{"compound": "Zr4C2TeSe", "space_group": "P-6m2", "system": "Hf substituting for Zr (site 1 of 2), 1 in 16", "method": "r2SCAN+SOC", "average DOS within approximately ±0.4 eV of the Fermi level [states/eV per atom]": 0.237}
{"compound": "In₃NSb₂", "space_group": "I-4m2, No. 119", "system": "neutral In vacancy (next to 4 Sb), 30-atom host supercell", "method": "r²SCAN", "average DOS within approximately ±0.4 eV of the Fermi level [states/eV per atom]": 0.237}
{"compound": "CaNi₄Al₈", "space_group": "C2/m, No. 12", "system": "neutral Ca-on-Ni antisite, 26-atom host supercell", "method": "optB88-vdW", "average DOS within approximately ±0.4 eV of the Fermi level [states/eV per atom]": 0.340}
{"compound": "W₂TiMoTe₈", "space_group": "P3m1, No. 156", "system": "neutral Te vacancy (site 2 of 8), 36-atom host supercell", "method": "r²SCAN", "average DOS within approximately ±0.4 eV of the Fermi level [states/eV per atom]": 0.334}
{"compound": "BaCuSi", "space_group": "P2₁3, No. 198", "system": "Ba-site Cs, 1 in every 8 substituted", "method": "HSE", "average DOS within approximately ±0.4 eV of the Fermi level [states/eV per atom]": 0.454}
{"compound": "Zr₄PdAu", "space_group": "P4/mmm, No. 123", "method": "r2SCAN+SOC", "average DOS within approximately ±0.4 eV of the Fermi level [states/eV per atom]": 0.615}
{"compound": "YScIr", "space_group": "Pnma", "method": "vdW-DF3-opt2", "average DOS within approximately ±0.4 eV of the Fermi level [states/eV per atom]": 0.912}
{"compound": "RuCu₃Zn₄", "space_group": "P4/mmm, No. 123", "method": "OFR2", "average DOS within approximately ±0.4 eV of the Fermi level [states/eV per atom]": 0.371}
{"compound": "LaAuGa₂Al₄", "space_group": "P4/mmm, No. 123", "system": "Au-site Hg, dopant: Hg, 25%", "method": "GGA-PBEsol", "average DOS within approximately ±0.4 eV of the Fermi level [states/eV per atom]": 0.284}
{"compound": "ScFeGa3", "space_group": "Pm-3m", "system": "Zn substituting for Ga (10-fold site), 1 in 18", "method": "GGA-PBEsol", "average DOS within approximately ±0.4 eV of the Fermi level [states/eV per atom]": 0.517, "spin polarisation in the vicinity of the Fermi level [%]": -10.82, "net μ_spin per cell [μB]": 2.495, "highest spin magnetic moment among all atomic sites [μB]": 0.555}
{"compound": "CaYRhPd", "space_group": "F-43m, No. 216", "system": "neutral Ca vacancy, 32-atom host supercell", "method": "GGA-PBEsol", "average DOS within approximately ±0.4 eV of the Fermi level [states/eV per atom]": 0.473}
{"compound": "Nb₂Mo₂Co₃", "space_group": "P3m1, No. 156", "method": "GGA-PBEsol", "remark": "doubtful", "average DOS within approximately ±0.4 eV of the Fermi level [states/eV per atom]": 1.024, "energy relative to the composition-weighted average of Mo₄Co₃ and Nb₄Co₃ in their P6/mmm forms [meV/atom]": -19.33}
{"compound": "A15 V3Sn", "space_group": "Pm-3n", "system": "Ge substituting for Sn, 1 in 8", "method": "HSE12s", "average DOS within approximately ±0.4 eV of the Fermi level [states/eV per atom]": 0.839}
{"compound": "Ca3Pd2", "space_group": "P4/mbm", "system": "neutral Ca vacancy (6-fold site), 30-atom cell", "method": "r2SCAN+SOC", "average DOS within approximately ±0.4 eV of the Fermi level [states/eV per atom]": 0.449}
{"compound": "Y₂Ge₂Bi", "space_group": "P4/mbm, No. 127", "method": "r2SCAN+rVV10+SOC", "average DOS within approximately ±0.4 eV of the Fermi level [states/eV per atom]": 0.508}
{"compound": "CaIrInGa₂Al", "space_group": "Pmma, No. 51", "system": "Ca-site Zr, 1 in every 4 substituted", "method": "r2SCAN+rVV10", "average DOS within approximately ±0.4 eV of the Fermi level [states/eV per atom]": 0.200}
{"compound": "HfIrCuAl", "space_group": "F-43m, No. 216", "system": "Hf-site vanadium, 1 in every 8 substituted", "method": "HSE", "average DOS within approximately ±0.4 eV of the Fermi level [states/eV per atom]": 0.468}
{"compound": "Y₆BiO₁₂", "space_group": "R-3, No. 148", "method": "MS-PBEl", "remark": "doubtful: a reported test of magnetic order or of stability may not show what is said of it", "average DOS within approximately ±0.4 eV of the Fermi level [states/eV per atom]": 0.570}
{"compound": "MgCuP", "space_group": "P6₃/mmc, No. 194", "method": "SCAN+rVV10", "average DOS within approximately ±0.4 eV of the Fermi level [states/eV per atom]": 0.095}
{"compound": "WAs₂", "space_group": "C2/m, No. 12", "method": "LAK", "average DOS within approximately ±0.4 eV of the Fermi level [states/eV per atom]": 0.357}
{"compound": "W2MoAl", "space_group": "Ama2", "system": "Nb substituting for Mo, 1 in 8", "method": "GGA-PBEsol", "average DOS within approximately ±0.4 eV of the Fermi level [states/eV per atom]": 0.384}
{"compound": "rock-salt NbC", "system": "C-site B, 1 in every 16 substituted", "method": "GGA-PBEsol", "average DOS within approximately ±0.4 eV of the Fermi level [states/eV per atom]": 0.363}
{"compound": "Ti4NbMo3C4", "space_group": "R3m", "method": "HSE", "average DOS within approximately ±0.4 eV of the Fermi level [states/eV per atom]": 0.588}
{"compound": "Cs2VBr6", "space_group": "Fm-3m", "method": "r²SCAN", "remark": "doubtful: the run may have ended in a false, metastable or unconverged electronic or spin state", "average DOS within approximately ±0.4 eV of the Fermi level [states/eV per atom]": 0.468, "spin polarisation in the vicinity of the Fermi level [%]": 97.39, "highest spin magnetic moment among all atomic sites [μB]": 1.198}
{"compound": "D019 Co₃Pt", "system": "neutral Pt vacancy, 24-atom host supercell", "method": "LDA", "average DOS within approximately ±0.4 eV of the Fermi level [states/eV per atom]": 1.078, "spin polarisation in the vicinity of the Fermi level [%]": -55.65, "net μ_spin per cell [μB]": 32.56, "highest spin magnetic moment among all atomic sites [μB]": 1.742}
{"compound": "Mg₄La₂AuAg", "space_group": "Amm2, No. 38", "system": "Mg-site Sn (next to 2 Ag, 1 Au, 5 La and 4 Mg), 1 in every 16 substituted", "method": "rev-vdW-DF2", "average DOS within approximately ±0.4 eV of the Fermi level [states/eV per atom]": 0.659}
{"compound": "La₂Pd₃InSn₄", "space_group": "P-4m2, No. 115", "method": "GGA-PBEsol", "average DOS within approximately ±0.4 eV of the Fermi level [states/eV per atom]": 0.397}
{"compound": "YScPt₂", "space_group": "Fm-3m, No. 225", "system": "Sc-site Mn, 1 in every 8 substituted", "method": "SCAN+rVV10", "average DOS within approximately ±0.4 eV of the Fermi level [states/eV per atom]": 0.497, "spin polarisation in the vicinity of the Fermi level [%]": -1.04, "net μ_spin per cell [μB]": 4.695, "highest spin magnetic moment among all atomic sites [μB]": 4.368}
{"compound": "Cr₂Ni₉Sn", "space_group": "P4/mmm, No. 123", "system": "neutral Ni vacancy (site 4 of 4), 48-atom host supercell", "method": "r²SCAN", "average DOS within approximately ±0.4 eV of the Fermi level [states/eV per atom]": 1.055, "spin polarisation in the vicinity of the Fermi level [%]": 54.19, "net μ_spin per cell [μB]": 17.21, "highest spin magnetic moment among all atomic sites [μB]": 2.825}
{"compound": "SrFe₂NAs", "space_group": "Cmcm, No. 63", "system": "As-site P, 1 in every 6 substituted", "method": "r²SCAN", "average DOS within approximately ±0.4 eV of the Fermi level [states/eV per atom]": 0.552, "spin polarisation in the vicinity of the Fermi level [%]": -13.72, "net μ_spin per cell [μB]": 37.31, "highest spin magnetic moment among all atomic sites [μB]": 2.830}
{"compound": "WRuCu₂Al₆", "space_group": "C2, No. 5", "system": "Cu-site Fe (14-fold site), 1 in every 6 substituted", "method": "r²SCAN", "average DOS within approximately ±0.4 eV of the Fermi level [states/eV per atom]": 0.477}
{"compound": "Ti13Nb3", "space_group": "Amm2", "system": "Mo substituting for Ti (site 1 of 7), 1 in 26", "method": "HSE", "average DOS within approximately ±0.4 eV of the Fermi level [states/eV per atom]": 0.811}